Computed values

formula & space group & case & method & result \\
\hline
Sc$_4$Pd$_5$Cu & P4/mmm, #123 & - & r²SCAN & resistivity–mean free path product along the worst axis 10.4 ×10⁻¹⁶ Ω m² \\
Sc$_2$RuAl & P4/mmm, #123 & Mössbauer signal from 99Ru nuclei & r²SCAN & Ru Mössbauer shift δ (w.r.t. Ru metal) -0.08 mm/s; quadrupole coupling eQV_zz at the Ru site -0.09 mm/s; Ru-site V$_{zz}$ -1.13 ×10²¹ V/m²; asymmetry parameter of the electric field gradient at Ru 0.00 \\
Ba$_4$Pt$_3$O$_9$ & P1, #1 & - & r²SCAN & 5p-projected electron count per Ba site in the occupied bands 5.9; centroid of the occupied Ba 5p PDOS (E$_{VBM}$ = 0) -11.92 eV; 5d-projected electron count per Pt site in the occupied bands 7.9; centroid of the occupied Pt 5d PDOS (E$_{VBM}$ = 0) -3.43 eV; 2p-projected electron count per O site in the occupied bands 5.0; centroid of the occupied O 2p PDOS (E$_{VBM}$ = 0) -3.42 eV \\
BaSrNi & P2$_1$/m, #11 & - & r2SCAN+rVV10 & 5p-projected electron count per Ba site in the occupied bands 6.0; occupied Ba 5p band centre relative to E$_F$ -14.33 eV; 3d-projected electron count per Ni site in the occupied bands 9.1; occupied Ni 3d band centre relative to E$_F$ -1.74 eV \\
tungstenite (WS$_2$) & P6$_3$/mmc, #194 & - & r2SCAN+rVV10 & elastic tensor component C$_{11}$ 253 GPa; elastic tensor component C$_{12}$ 61.1 GPa; elastic tensor component C$_{13}$ 13.7 GPa; elastic tensor component C$_{33}$ 38.8 GPa; elastic tensor component C$_{44}$ 8.5 GPa \\
U$_2$Ni$_2$In & P4/mbm, #127 & - & r²SCAN & DOS(E$_F$) 0.89 per eV per atom \\
NbCuSi & I4/mmm, #139 & - & r²SCAN & average volume per atom 14 Å^3/atom \\
TlIn(SeO$_4$)$_2$ & C2/m, #12 & - & r²SCAN & Tl-site V$_{zz}$ -7.80 ×10²¹ V/m²; asymmetry parameter of the electric field gradient at Tl 0.35; In-site V$_{zz}$ -1.64 ×10²¹ V/m²; asymmetry parameter of the electric field gradient at In 0.81; size of the In NMR quadrupolar coupling C$_Q$ 30.6 MHz; highest zero-field quadrupole resonance frequency of the In nuclei 4.83 MHz \\
C$_{16}$H$_8$Br$_2$O$_4$ & C2/c, #15 & - & r2SCAN+rVV10 & 4p-projected electron count per Br site in the occupied bands 5.0; centroid of the occupied Br 4p PDOS (E$_{VBM}$ = 0) -3.12 eV \\
Zr$_3$Au$_2$Zn$_9$ & Immm, #71 & - & r²SCAN & reflectance at 450 nm 45 %; reflectance at 550 nm 54 %; reflectance at 633 nm 57 %; reflectance at 650 nm 57 % \\
Au$_{14}$InSn & P4/mmm, #123 & - & r²SCAN & DOS(E$_F$) 0.27 per eV per atom \\
Cd$_2$SnSiAs$_4$ & I$\bar{4}$2m, #121 & - & r2SCAN+rVV10 & reflectance at 450 nm 37 %; reflectance at 550 nm 34 %; reflectance at 633 nm 33 %; reflectance at 650 nm 33 % \\
InGa2Al2 & C2/m & - & r²SCAN & plasma frequency 6.35 eV; root-mean-square Fermi velocity 9.72 ×10⁵ m/s; interconnect figure of merit ρλ 12.8 ×10⁻¹⁶ Ω m²; minimum plasma frequency 5.12 eV; maximum Drude plasma frequency 7.85 eV; ρλ product along the best axis 9.47 ×10⁻¹⁶ Ω m² \\
Eu$_4$Mg$_4$Fe$_3$H$_{22}$ & P$\bar{4}$3m, #215 & - & r²SCAN & calculated VBM–CBM gap 0.0 eV \\
V2W3Mo & C2/m & - & r²SCAN & 3d-projected electron count per V site in the occupied bands 3.9; occupied V 3d band centre relative to E$_F$ -1.54 eV; 5d-projected electron count per W site in the occupied bands 5.0; occupied W 5d band centre relative to E$_F$ -2.70 eV; 4d-projected electron count per Mo site in the occupied bands 5.3; occupied Mo 4d band centre relative to E$_F$ -2.46 eV \\
C$_{15}$H$_{16}$ClN$_3$O$_4$ & P$\bar{1}$, #2 & - & HSE06 & calculated lowest direct bandgap 3.59 eV; calculated band gap with SOC 3.58 eV \\